VCrAl in P3m1, No. 156; DFT-r2SCAN; electric field gradient V_zz at V: -1.31 ×10²¹ V/m²; (V_xx − V_yy)/V_zz at the V site: 0.00; unsigned quadrupole coupling constant (QCC) of V: 1.64 MHz; position of the highest-frequency peak in the vanadium NQR spectrum: 0.352 MHz; electric field gradient V_zz at Cr: -0.59 ×10²¹ V/m²; (V_xx − V_yy)/V_zz at the Cr site: 0.00
Zr₄CoCu₃ in Pmm2, No. 25; DFT-r2SCAN; electric field gradient V_zz at Co: 4.74 ×10²¹ V/m²; (V_xx − V_yy)/V_zz at the Co site: 0.27; unsigned quadrupole coupling constant (QCC) of Co: 48.1 MHz; position of the highest-frequency peak in the cobalt NQR spectrum: 10.2 MHz
Ac2GeI2 in P-3m1; r²SCAN+rVV10; electric field gradient V_zz at I: -0.39 ×10²¹ V/m²; (V_xx − V_yy)/V_zz at the I site: 0.00; unsigned quadrupole coupling constant (QCC) of I: 6.56 MHz; position of the highest-frequency peak in the iodine NQR spectrum: 1.97 MHz
SrRhGa2 in Cmcm; DFT-r2SCAN; electric field gradient V_zz at Ga: 8.25 ×10²¹ V/m²; (V_xx − V_yy)/V_zz at the Ga site: 0.04; unsigned quadrupole coupling constant (QCC) of Ga: 34.1 MHz; position of the highest-frequency peak in the gallium NQR spectrum: 17.1 MHz